Calculated properties

HSE06 on r2SCAN geometries run on amorphous phase of In-Ga-Zn-O with 2:1:3 cation stoichiometry, In atom (neighbours O at 2.07, 2.14, 2.19 and 2.24 Å; H at 1.89 Å; nearest metal Zn at 2.99 Å; 1.89 Å from the defect) at an O vacancy holding two H (charge +2; as one H on metal and a hydroxyl; the missing O was bonded to 4 In; nearest metals In at 2.2 Å, In at 2.2 Å, In at 2.5 Å, Zn at 3.0 Å and In at 3.1 Å) (remark: such values missed their lab check, which had only other elements; a learned potential made the glass; includes a lasting rearrangement of the glass) finished: C_Q(¹¹⁵In) = 284 MHz, asymmetry parameter of the nuclear quadrupole interaction = 0.56
DFT-r2SCAN run on V2N [P-31m], Mn on V's site finished: partial charge on manganese from Bader analysis = 0.52 e, magnetic moment on the Mn atom = 2.86 Bohr magnetons, Ω_rel = 0.4 Å³, nearest Mn–N separation = 1.96 Å
LAK ΔSCF on r2SCAN geometries run on amorphous InZnO_x (In/Zn = 1/5), O atom (neighbours Zn at 1.91 Å (which has 3 O), Zn at 1.93 Å (4 O), Zn at 2.02 Å (4 O), Zn at 2.03 Å (4 O)), quenched sample no. 4, free of defects (remark: not checked against measurements; a learned potential made the glass) finished: O 1s binding energy relative to the average for oxygen in the defect-free film = 0.22 eV
r2SCAN ΔSCF on r2SCAN+rVV10 geometries run on bare hexagonal La2O3(0001) surface, F atom (bonded to C, and to La of the surface) of intact adsorbed hexafluoroacetylacetone (enol), coverage 0.83 × 10¹⁴ cm⁻² (remark: not checked against measurements) finished: initial-state part of the F 1s shift (relative to F bonded to C in gaseous Hhfac, a mean over 3 such atoms) = -0.45 eV
r2SCAN with HSE06 band edges run on Al3InP4 [P-43m, no. 215], interstitial Ti atom, chemically ordered alloy (remark: a lower state may be missing) finished: E_ZPL (electron capture, initial charge +2) = 1.52 eV, relaxation energy E_rel (electron capture, initial charge +2) = 0.15 eV, ⟨ħω⟩ (e⁻ capture, initial q = +2) = 41 meV, lower bound to the Huang-Rhys S factor for electron capture at a centre in charge state +2 = 3.5, classical nonradiative multiphonon (NMP) barrier for electron capture in charge state +2 = 3.25 eV, PL band width W(300 K) for electron capture by the +2 state = 0.22 eV
RPBE ΔSCF on r2SCAN+rVV10 geometries run on bare NiSi (010) substrate (Pnma axes, b < a, c), Ti atom (in Br3Ti; bonded to 3 Br, and to 3 Ni and Si of the surface) of reacted TiBr4 (split into Br3Ti (on Ni and Si) and Br (on Si)), coverage 0.89 × 10¹⁴ cm⁻² (remark: not checked against measurements; the thin slab distorts; the surface is metastable, as it has a lower form; other products may be lower; less sure for a transition metal in a compound) finished: E_B(Ti 2p3/2) + Φ(adsorbate-free surface) − E_B(Ti 2p3/2 of Ti bonded to 4 Br in gas-phase TiBr4) = -4.43 eV
DFT-r2SCAN run on AlN2Ti [I4_1/amd, no. 141], interstitial B atom, most favorable B site, 3 N + 1 Al coordination, μ_B = μ(α-rhombohedral B) (remark: not checked against measurements) finished: dissolution energy neglecting zero-point vibrations = 5.82 eV
PBEsol on r2SCAN geometries run on B2Nb [P6/mmm, no. 191], vacancy-mediated Zn diffusion, replacing niobium, with a niobium-site vacancy as its partner (remark: not checked against measurements; an upper bound; activation energies built on it missed their lab check) finished: in-plane migration barrier, (001) plane = 5.54 eV, highest transition-state energy among the impurity hops, referenced to the ground-state impurity–vacancy complex = 0.19 eV
rev-vdW-DF2 run on dissociation of adsorbed WO2Cl2 into WO2Cl* and Cl* on Si-terminated WSi2(112) (tetragonal phase) bearing 4.0 N(CH3)2 per nm², supercell area of 1.24 nm² (remark: this method missed its lab check on clean surfaces' barriers; the surface itself rearranges; the layer rearranges into a higher form than its reference, and a lower one may exist; the saddle has no imaginary mode on a rigid slab) finished: intrinsic activation energy of the surface step, from the adsorbed reactant = 0.80 eV
HSE06 on r2SCAN geometries run on amorphous In-Zn oxide (In:Zn = 5:1), In atom (bonded to 5 O and 1 H; to 5 O without the defect; 1.94 Å from the defect) at interstitial H (charge -1; as H on metal; nearest metals In at 1.9 Å, In at 1.9 Å, In at 2.3 Å, In at 3.0 Å and Zn at 3.6 Å) (remark: such values missed their lab check, which had only other elements; a learned potential made the glass; usually not the lowest form at this charge; the sign means little, as η is near 1) finished: C_Q(¹¹⁵In) = -201 MHz
LAK on r2SCAN geometries run on amorphous In-Ga oxide (In:Ga = 3:1), O atom (bonded to 4 In; 3.34 Å from the defect) at an O vacancy (charge 0; the missing O was bonded to 4 In; nearest metals In at 1.5 Å, In at 2.2 Å, In at 2.2 Å, In at 2.5 Å and In at 3.7 Å) (remark: such values missed their lab check; a learned potential made the glass) finished: ¹⁷O quadrupole coupling C_Q (eQV_zz/h) = -2.46 MHz
rev-vdW-DF2 run on Hf(CH3O)(MeCp)2 adsorbed on Hf/N-terminated HfN(100) finished: maximum C-C bond length within the adsorbate = 1.50 Å, d_Hf–O of the adsorbed species = 2.20 Å, d_C–O of the adsorbed species = 1.41 Å
r2SCAN on HSE06 geometries run on monoclinic O2Zr, Cl atom occupying an O lattice site neighboring a C atom occupying an O lattice site, charge 0, spin 1/2, on the O site with 4 Zr at a mean 2.21 Å and the O site with 3 Zr at a mean 2.09 Å, about C1 symmetry, nucleus: Zr with 6 O at 2.07 to 2.36 Å and 1 C at 2.21 Å, 2.21 Å from the atom with the most spin (remark: this charge is never the stable one; the isotropic part is numerically unsure by about 3 MHz; the isotropic part lacks core polarization; in a test radical the isotropic part was over 25% off the all-electron value) finished: isotropic ⁹¹Zr HFCC = -105 MHz
PBEsol with a finer k-mesh on r2SCAN+rVV10 geometries run on shorted metal-ferroelectric-metal structure of Pca2_1 Hf0.5Zr0.5O2(001) with Hf(0001) as top and bottom electrodes, hcp hafnium strained onto a cation-ordered film of 8 cation planes, sharp-interface monodomain model, polarization relative to the cubic CaF₂-type structure (remark: the same calculation in r2SCAN+rVV10 missed its lab check; the electrode is strained by up to 5.1%; includes any change in the interface's bonding) finished: change in electron Schottky barrier height on polarization reversal (P away from minus toward the electrode) = -0.56 eV
rev-vdW-DF2 run on amorphous SiO2 with a surface OH density of 4.1 nm⁻², band of the skeletal bend at CH bonded to two C and Hf (mixed with the skeletal bend at Hf bonded to five C and three O; bend of CH bonded to two C and Hf; 2 modes per cell) at the reacting site after the step O-H* + (O)2Hf(C5H5)(NMe2)* → (O)3Hf(C5H5)* + HNMe2 (earlier: HfCp(NMe2)3 binds at O-H and loses NMe2 as HNMe2, then the grafted group loses NMe2 as HNMe2 to another O-H), 1.5 nm² surface cell (remark: such values missed their lab check in r2SCAN+rVV10; one small patch, and a learned potential made the glass; the product may have lower forms) finished: intensity-weighted ⟨ν̃_harm⟩ = 835 cm-1
r2SCAN with HSE06 band edges run on cubic O3Sc2, Mn atom occupying a Sc lattice site, Wyckoff 8a site with 6 O neighbours, mean distance 2.12 Å, under the most favourable growth conditions, Δμ_Mn = -2.97 eV and Δμ_Sc = -7.13 eV relative to the elemental phases (remark: a lower state may be missing; an unsure finite-size correction; not checked against measurements) finished: defect formation energy at the valence band maximum (q = +4) = -1.50 eV
HSE06 on r2SCAN geometries run on amorphous In-Ga-Zn oxide (In:Ga:Zn = 1:2:1), Ga atom (bonded to 4 O at 1.81 to 1.88 Å), defect-free, quenched sample 8 (remark: such values missed their lab check; a learned potential made the glass) finished: gallium-71 quadrupolar coupling C_Q = 23.7 MHz
RPBE at r2SCAN's lattice run on rhombohedral perovskite AlLaO3, N atom occupying an O lattice site neighboring a N atom occupying an O lattice site, charge +3, C1 symmetry, local vibrational mode: the only one, mainly a stretch of N-N (remark: its lab check passed, but had no case like this) finished: harmonic frequency = 1768 cm-1
r2SCAN+rVV10 run on β-Si3N4(0001) (NH2: 6.0/nm², NH: 6.0/nm²), reaction Al-N-H* + TaCl5 → Al-N-TaCl4* + HCl (next cycle's ligand exchange; following N-H* + AlMe3 → N-AlMe2* + CH4 and then N-AlMe2* + NH3 → N-AlMe(NH2)* + CH4 and then N-AlMe(NH2)* + NH3 → N-Al(NH2)2* + CH4; the grafted Al is bonded to one N and two NH2 of the surface), cell area 1.50 nm² finished: ΔZPE (separated reactants → transition state) = -0.11 eV, change in zero-point energy from isolated reactants to isolated products = -0.13 eV
DFT-r2SCAN run on boron-doped R3m InGaZnO4 with a dopant concentration of 1.4×10²¹ cm⁻³ (11.1% of the indium sites), crystal with separate Ga and Zn layers, neutral dopants in a periodic supercell, undoped r2SCAN lattice parameters, C_s site symmetry, without SOC (remark: not checked against measurements; another form is close in energy, and other methods may prefer it) finished: number of mobile carriers per dopant in the bands of the host = 0.00
PBEsol on HSE06 geometries run on zinc blende BN, interstitial H atom neighboring a Mg atom occupying a B lattice site, q = -1, S = 1/2, approximately C_3v symmetry (remark: this charge is never the stable one) finished: integrated spin density summed over all B sites = 0.16 electrons, integrated spin density summed over all H sites = 0.45 electrons, integrated spin density summed over all Mg sites = 0.02 electrons, integrated spin density summed over all N sites = 0.38 electrons
spin-polarized r2SCAN+rVV10 on geometries relaxed without spin run on t-PbTiO3(001) (space group P4mm) between VN(001) electrodes in short circuit, 16 cation planes thick, ending in TiO2 below and PbO above, rock-salt VN strained to fit the film, abrupt single-domain model, polarized toward the top interface (remark: the same calculation in HSE06 missed its lab check; the electrode is strained by up to 5.3%; sensitive to spin; carriers spilled into the film in r2SCAN+rVV10, so barriers and fields reflect a pinned band edge, not the interface; electrons in the film probably pin an interface's barrier) finished: electron Schottky barrier height with polarization pointing away from the interface = 0.10 eV, n-type SBH (polarization into the interface) = -0.14 eV, Schottky barrier for holes Φ_Bp (P away from the contact) = 1.94 eV, Φ_p (P pointing toward the interface) = 2.18 eV
RPBE on r2SCAN+rVV10 geometries run on w-Al0.67Sc0.33N(0001) capacitor (Pt(111) electrodes, shorted, V = 0), 8 cation planes thick, ordered alloy with zigzag chains of the rarer cation, fcc Pt strained to fit the film, abrupt single-domain model, polarized from bottom to top, with one added H atom in the layer of cation plane 5 from the bottom, one per 55 Å², neutral cell (remark: not checked against measurements) finished: raw formation energy of an added H atom with respect to H2 at 0 K = 0.70 eV
DD-PBE0 on HSE06 geometries run on α-Al2O3, N atom occupying an O lattice site neighboring a Ga atom occupying an Al lattice site, charge 0, spin 1/2, about C1 symmetry, nucleus: O with 4 Al at 1.87 to 2.03 Å, 2.69 Å from the atom with the most spin finished: ¹⁷O isotropic hyperfine coupling constant = -15.3 MHz, A_dip(¹⁷O) (A∥ = A_iso + 2A_dip) = -6.76 MHz, ¹⁷O quadrupolar coupling constant C_Q = 2.41 MHz, spin density integrated over the atom's Voronoi cell = 0.038 electrons
DFT-HSE06 run on polar orthorhombic (Pca21) HfO2 with Ca on 6.25% of the cation sites and W on 6.25% of the cation sites, no applied stress, random alloy modelled by one Hf28Ca2W2O64 SQS, single-domain, axis convention: 1 the longest axis, 3 parallel to P on the fluorite-referenced branch (remark: not checked against measurements) finished: piezoelectric charge constant d33 = -1.7 pm/V, piezoelectric charge constant d31 = -6.9 pm/V, piezoelectric charge constant d32 = -1.4 pm/V, piezoelectric charge constant d15 = -4.7 pm/V, piezoelectric charge constant d24 = 5.9 pm/V, film piezoelectric modulus d33,f under substrate clamping, along c = -3.74 pm/V
rev-vdW-DF2 run on clean W(110), ordered monolayer of the phosphonic acid C18H39O3P (R-PO(OH)2 → RPO3H* + ½ H2, R = octadecyl), 4.04 molecules/nm², 2 per cell (remark: this kind of calculation missed its lab check; such changes were mostly too negative) finished: coating-induced work function change = -2.67 eV
PBEsol ΔSCF on r2SCAN+rVV10 geometries run on Ir(111) surface with a 1/4 ML (2×2) oxygen overlayer in fcc hollow sites, C atom (in C7H9Ru; bonded to 3 C and Ru) of the adsorbed product of the step Ru(EtCp)2 → Ru(EtCp)* + EtCp*, coverage 0.98 × 10¹⁴ cm⁻² (remark: its lab check passed, but had no case like this; the product may have lower forms) finished: binding energy of the C 1s photoemission line (zero at the Fermi level, calibrated using one measured line) = 284.79 eV
ωB97X-D3(BJ) run on the product complex of the gas-phase oxygen transfer Rh(EtCp) + N2O → RhO(EtCp) + N2, triplet finished: entropy relative to the separated reactants at 298 K and 1 bar = -145.5 J/(mol K), additional inter-reactant Rh–N bond distance = 2.05 Å, Mayer bond order of the additional Rh–N bond between the two reactants = 0.41, Hirshfeld group charge Q of the atoms originating from the first reactant = 0.28 e, net unpaired spin population on the atoms from the first reactant = 1.02
DFT-PBEsol run on NTi [Fm-3m, no. 225], A step, running along a close-packed direction and exposing a square microfacet, on Ti-terminated (111) terraces, 1 ML high, unreconstructed (remark: not checked against measurements; the unreconstructed terrace may be unstable against steps; not resolved from the numerical error) finished: step-step interaction coefficient A (energy per unit length A/w², terrace width w) = -442 meV Å
PW6B95-D3(BJ)//ωB97X-D3(BJ) run on gas-phase abstraction Ir(cod)Cp + OH → Ir(cyclo[CH2CH2CHCHCH2CHCHCH])Cp + H2O, cod: 1,5-cyclooctadiene (remark: the same calculation in ωB97M-V missed its lab check on activation energies) finished: ΔH‡(298 K) relative to separated reactants on the doublet surface = -28.9 kJ/mol
r2SCAN with HSE06 band edges + a polaron self-interaction correction run on alpha-quartz GeO2, Be atom occupying a Ge lattice site, optimal growth conditions for doping, Be at -4.99 eV and Ge at -3.08 eV on a chemical-potential scale where the pure elements are 0 (remark: not checked against measurements) finished: defect formation energy at the valence band maximum (q = -1) = 6.55 eV, formation energy for E_F in the middle of the band gap = 3.81 eV
DFT-HSE06 run on HfO4Zr [Pc, no. 7], O vacancy neighboring an Y atom occupying a Hf lattice site, polar orthorhombic phase, Hf and Zr in alternate (001) planes, charge 0, spin 1/2, on the O site with 2 Hf and 1 Zr at a mean 2.11 Å, about C1 symmetry, nucleus: Hf with 6 O at 2.02 to 2.22 Å, 3.6 Å from the atom with the most spin finished: spin density integrated over the atom's Voronoi cell = 0.145 electrons, l = 0 projected spin population in the atom's PAW sphere = 0.002 electrons, l = 1 component of the spin population in the atom's PAW sphere = 0.005 electrons, atomic d spin population ρ_d (PAW sphere) = 0.050 electrons